one K atom on suspended single-layer 1H-TaS2 with one O substituting for S on the upper side
functional: rev-vdW-DF2
remark: the same calculation in r2SCAN+rVV10 missed its lab check
maximum binding energy over all sites, relative to the free atom (positive = bound): 3.66 eV
transition-state energy for penetration relative to the free atom: 4.20 eV
energy change on moving one K atom from the bulk to its most stable site: -2.83 eV
saddle-point energy for K permeation through the sheet, relative to bulk K: 5.03 eV
energy relative to an adatom on the pristine sheet at its deepest site: -0.25 eV
energy at the top of the pass-through path measured from the adatom state on the pristine monolayer: 7.61 eV

copper in Fm-3m, No. 225, substitutional Mo-P pair (both on Cu sites), 108-site supercell, 4.46 Å apart, on lattice sites 4.37 Å apart, sharing 2 host neighbours
functional: DFT (r2SCAN)
remark: this method missed its lab check on indium's pairs in Cu and Ag
pair binding energy (positive when binding is favorable): 0.074 eV

single Hf atom on freestanding pristine monolayer MoSe2 in the 1H phase
functional: RPBE on r2SCAN+rVV10 geometries
remark: the same calculation in r2SCAN+rVV10 missed its lab check; a lower state that displaces an atom of the sheet isn't counted
maximum binding energy over all sites, relative to the free atom (positive = bound): 2.32 eV

one Au atom on free-standing pristine monolayer h-BN, at 2% biaxial tension
functional: RPBE on r2SCAN+rVV10 geometries
remark: the same calculation in r2SCAN+rVV10 missed its lab check
maximum binding energy over all sites, relative to the free atom (positive = bound): -0.17 eV
transition-state energy for penetration relative to the free atom: 8.23 eV

single Cd atom on freestanding monolayer h-BN with a tetravacancy (one B and its three nearest neighbours missing)
functional: rev-vdW-DF2 on r2SCAN+rVV10 geometries
remark: the same calculation in r2SCAN+rVV10 missed its lab check
maximum binding energy over all sites, relative to the free atom (positive = bound): 0.13 eV
transition-state energy for penetration relative to the free atom: 2.64 eV
energy relative to an adatom on the pristine sheet at its deepest site: 0.00 eV
energy at the top of the pass-through path measured from the adatom state on the pristine monolayer: 2.77 eV

copper dialuminide in I4/mcm, No. 140, Ti–Ti solute pair (both atoms on Al lattice sites), θ phase structure, 96-site supercell
functional: DFT (r2SCAN)
remark: not checked against measurements
maximum binding energy among the configurations examined (attraction positive): 0.148 eV

isolated Re atom on unsupported graphene with a divacancy whose rim has 4 C sites occupied by N
functional: rev-vdW-DF2 on r2SCAN+rVV10 geometries
remark: the same calculation in r2SCAN+rVV10 missed its lab check; a second code binds it more weakly
maximum binding energy over all sites, relative to the free atom (positive = bound): 6.92 eV
transition-state energy for penetration relative to the free atom: -6.83 eV

aluminium in Fm-3m, No. 225, interstitial-substitutional N-S pair, with S replacing Al and displaced from the ideal lattice site,, 108-site supercell
functional: PBEsol on rescaled r2SCAN geometries
remark: not checked against measurements; takes r2SCAN's k-mesh correction, which is too large for this functional; may include binding to the vacancy beside S
maximum binding energy among the configurations examined (attraction positive): 0.371 eV

Hf on free-standing 1L h-BN with an H-passivated single-ring hexavacancy, one H on each of its 6 edge atoms
functional: RPBE on r2SCAN+rVV10 geometries
remark: the same calculation in r2SCAN+rVV10 missed its lab check; a lower state that displaces an atom of the sheet isn't counted
maximum binding energy over all sites, relative to the free atom (positive = bound): 0.51 eV
energy relative to an adatom on the pristine sheet at its deepest site: -0.39 eV

single Li atom on freestanding pristine monolayer WSe2 in the 1H phase
functional: rev-vdW-DF2 on r2SCAN+rVV10 geometries
remark: the same calculation in r2SCAN+rVV10 missed its lab check
maximum binding energy over all sites, relative to the free atom (positive = bound): 1.03 eV
transition-state energy for penetration relative to the free atom: 1.99 eV

one Ni atom on free-standing pristine monolayer h-BN, at 2% biaxial tension
functional: RPBE on r2SCAN+rVV10 geometries
remark: the same calculation in r2SCAN+rVV10 missed its lab check
maximum binding energy over all sites, relative to the free atom (positive = bound): 0.56 eV
transition-state energy for penetration relative to the free atom: 4.57 eV

single Au atom on freestanding 1H-phase MoS2 monolayer with both S atoms removed from each of two neighbouring columns
functional: r2SCAN+rVV10
remark: this method missed its lab check
maximum binding energy over all sites, relative to the free atom (positive = bound): 3.56 eV
transition-state energy for penetration relative to the free atom: -1.25 eV
energy change on moving one Au atom from the bulk to its most stable site: 0.26 eV
saddle-point energy for Au permeation through the sheet, relative to bulk Au: 2.57 eV
energy relative to an adatom on the pristine sheet at its deepest site: -2.52 eV
energy at the top of the pass-through path measured from the adatom state on the pristine monolayer: -0.21 eV

one Ta atom on free-standing pristine monolayer 1T-ZrS2
functional: rev-vdW-DF2 on r2SCAN+rVV10 geometries
remark: the same calculation in r2SCAN+rVV10 missed its lab check; may not be converged
maximum binding energy over all sites, relative to the free atom (positive = bound): 6.09 eV
transition-state energy for penetration relative to the free atom: -4.36 eV

one Fe adatom on free-standing monolayer 1H-MoS2 with a 21.8° pentagon/heptagon tilt grain boundary (Mo-Mo bonded)
functional: rev-vdW-DF2 on r2SCAN+rVV10 geometries
remark: the same calculation in r2SCAN+rVV10 missed its lab check
maximum binding energy over all sites, relative to the free atom (positive = bound): 4.52 eV
transition-state energy for penetration relative to the free atom: -3.74 eV
energy relative to an adatom on the pristine sheet at its deepest site: -2.23 eV
energy at the top of the pass-through path measured from the adatom state on the pristine monolayer: -1.45 eV

one Mn atom on free-standing monolayer 1T-SnS2 with one S vacancy in the upper face
functional: rev-vdW-DF2 on r2SCAN+rVV10 geometries
remark: the same calculation in r2SCAN+rVV10 missed its lab check; a lower state that displaces an atom of the sheet isn't counted
maximum binding energy over all sites, relative to the free atom (positive = bound): 4.20 eV
energy relative to an adatom on the pristine sheet at its deepest site: -0.78 eV

single Sc adatom on freestanding graphene with a four-atom hole (one C and its three neighbours) passivated by one H per rim atom (6 rim atoms)
functional: rev-vdW-DF2 on r2SCAN+rVV10 geometries
remark: the same calculation in r2SCAN+rVV10 missed its lab check
maximum binding energy over all sites, relative to the free atom (positive = bound): 3.17 eV
transition-state energy for penetration relative to the free atom: -2.97 eV
energy relative to an adatom on the pristine sheet at its deepest site: -1.63 eV
energy at the top of the pass-through path measured from the adatom state on the pristine monolayer: -1.42 eV